Compound & Symmetry & Functional & Enthalpy of mixing ΔH_mix from the R-3m end members CoNi3 and CoCu3 [meV/atom] & Polycrystalline Poisson's ratio ν (Hill average) & Polycrystalline longitudinal sound velocity [km/s] & v_t (polycrystal) [km/s] & Θ_D (elastic) [K] \\
\hline
intermetallic CoCuNi2 & P2/m & DFT-r2SCAN & 47.14 & 0.320 & 5.805 & 2.986 & 450.4 \\